DFT results

formula & space group & case & observed & functional & remark & calculated energy gap [eV] \\
\hline
Cd2Mn3O8 & C2/m & (110) surface, 5.0 Å film & - & HSE & not the ground state & 2.53 \\
La$_2$Zn$_6$Ge$_3$ & P$\bar{6}$2m & - & - & r2SCAN+SOC & - & 0.00 \\
NbFeP & Pnma & - & - & HISS & - & 0.00 \\
BaMoO$_4$ & P2$_1$/m & (100) facet, 13.8 Å thick & bulk BaMoO4 (scheelite, I41/a): optical gap = 4.5 eV (powder, ball-milled 5 h at 500 rpm, crystallite size 24 nm, UV-Vis absorption) & HLE17 & - & 4.19 \\